First-principles data

DFT-r2SCAN predicts that an H atom (neighbours Zn at 1.70 Å (which has 4 O), Zn at 1.71 Å (3 O); nearest O at 2.77 and 2.99 Å) at an O vacancy holding one H (charge +1; as H on metal; the missing O was bonded to 1 In, 1 Ga and 2 Zn; nearest metals Zn at 1.9 Å, Zn at 2.0 Å, Ga at 2.9 Å, Ga at 3.0 Å and In at 3.7 Å) in In-Ga-Zn oxide (amorphous, 4:2:3 metal atomic ratio) (remark: such values missed their lab check, which had only other elements; a learned potential made the glass; includes a lasting rearrangement of the glass) has an electric quadrupole coupling constant C_Q of the ²H nucleus of -0.039 MHz and an electric-field-gradient (EFG) asymmetry η of 0.72.

DFT-r2SCAN predicts that an H atom (of a hydroxyl; nearest O at 0.974 and 2.06 Å; its O has Zn at 1.95 Å (which has 3 O), In at 2.13 Å (4 O)) at an O vacancy holding two H (charge +2; as one H on metal and a hydroxyl; the missing O was bonded to 2 In and 1 Ga; nearest metals Ga at 1.7 Å, In at 2.0 Å, In at 2.3 Å, In at 3.6 Å and Zn at 4.6 Å) in amorphous InGaZnO4 of low density (4.75 g/cm³) (remark: such values missed their lab check, which had only other elements; a learned potential made the glass) has an electric quadrupole coupling constant C_Q of the ²H nucleus of 0.270 MHz and an electric-field-gradient (EFG) asymmetry η of 0.07.

DFT-r2SCAN predicts that an H atom (neighbours Ga at 1.74 Å (which has 4 O), Ga at 1.78 Å (4 O); nearest O at 2.50 and 2.57 Å) at an O vacancy holding two H (charge +2; as one H on metal and a hydroxyl; the missing O was bonded to 3 Ga; nearest metals Ga at 1.6 Å, Ga at 2.0 Å, Ga at 2.7 Å, Ga at 3.4 Å and Ga at 3.4 Å) in amorphous gallium-zinc oxide (2:1 Ga:Zn) (remark: such values missed their lab check, which had only other elements; a learned potential made the glass; includes a lasting rearrangement of the glass) has an electric quadrupole coupling constant C_Q of the ²H nucleus of 0.063 MHz and an electric-field-gradient (EFG) asymmetry η of 0.21.

LAK on r2SCAN geometries predicts that an H atom (neighbours Ga at 1.58 Å (which has 3 O), Ga at 2.06 Å (5 O); nearest O at 2.49 and 2.52 Å) at interstitial H (charge -1; as H on metal; nearest metals Ga at 1.6 Å, Ga at 2.1 Å, Ga at 2.8 Å, Ga at 2.8 Å and Ga at 3.5 Å) in amorphous Ga₂O₃ (a-Ga₂O₃) (remark: such values missed their lab check, which had only other elements; a learned potential made the glass; usually not the lowest form at this charge) has an electric quadrupole coupling constant C_Q of the ²H nucleus of 0.071 MHz and an electric-field-gradient (EFG) asymmetry η of 0.33.

HSE06 on r2SCAN geometries gives an H atom (of a hydroxyl; nearest O at 0.990 and 1.69 Å; its O has Zn at 2.06 Å (which has 4 O), In at 2.21 Å (5 O), In at 2.37 Å (5 O)) at interstitial H (charge -1; as a hydroxyl; nearest metals Zn at 2.3 Å, Zn at 2.4 Å, Ga at 2.5 Å, In at 2.7 Å and In at 3.0 Å) in In-Ga-Zn oxide (amorphous, 1:2:1 metal atomic ratio) (remark: such values missed their lab check, which had only other elements; a learned potential made the glass; metals trap two of the electrons, and in HSE06 such forms are almost never as stable as charge +1) an electric quadrupole coupling constant C_Q of the ²H nucleus of 0.219 MHz and an electric-field-gradient (EFG) asymmetry η of 0.08.

HSE06 on r2SCAN geometries gives an H atom (of a hydroxyl; nearest O at 1.002 and 1.56 Å; its O has Zn at 1.89 Å (which has 4 O), Zn at 1.94 Å (4 O), In at 2.29 Å (6 O)) at interstitial H (charge -1; as a hydroxyl; nearest metals Zn at 2.6 Å, Zn at 2.6 Å, Ga at 2.6 Å, Ga at 2.6 Å and In at 2.9 Å) in In-Ga-Zn oxide (amorphous, 1:1:2 metal atomic ratio) (remark: such values missed their lab check, which had only other elements; a learned potential made the glass; metals trap two of the electrons, and in HSE06 such forms are almost never as stable as charge +1; includes a lasting rearrangement of the glass) an electric quadrupole coupling constant C_Q of the ²H nucleus of 0.182 MHz and an electric-field-gradient (EFG) asymmetry η of 0.05.

DFT-r2SCAN predicts that an H atom (of a hydroxyl; nearest O at 0.977 and 2.32 Å; its O has In at 2.29 Å (which has 6 O), In at 2.32 Å (5 O), In at 2.37 Å (4 O)) at interstitial H (charge -1; as a hydroxyl; nearest metals In at 2.7 Å, In at 2.8 Å, In at 2.8 Å, Ga at 2.9 Å and Zn at 3.3 Å) in In-Ga-Zn oxide (amorphous, 3:1:2 metal atomic ratio) (remark: such values missed their lab check, which had only other elements; a learned potential made the glass; it may ionize in a larger cell; metals trap two of the electrons, and in HSE06 such forms are almost never as stable as charge +1) has an electric quadrupole coupling constant C_Q of the ²H nucleus of 0.271 MHz and an electric-field-gradient (EFG) asymmetry η of 0.01.

DFT-r2SCAN gives an H atom (of a hydroxyl; nearest O at 0.997 and 1.73 Å; its O has Zn at 2.06 Å (which has 5 O), Ga at 2.08 Å (5 O), In at 2.12 Å (6 O)) at interstitial H (charge +1; as a hydroxyl; nearest metals Zn at 2.5 Å, Ga at 2.5 Å, In at 2.6 Å, Ga at 2.7 Å and In at 2.8 Å) in In-Ga-Zn oxide (amorphous, 2:1:1 metal atomic ratio) (remark: such values missed their lab check, which had only other elements; a learned potential made the glass) an electric quadrupole coupling constant C_Q of the ²H nucleus of 0.200 MHz and an electric-field-gradient (EFG) asymmetry η of 0.02.